Calculated properties

Ti13Mn5Cu6O4 (Cm)
functional: r2SCAN
shear modulus: 92 GPa
Young's modulus: 227 GPa

BiGaO3 (Pnma)
functional: HSE06
calculated least direct gap: 4.27 eV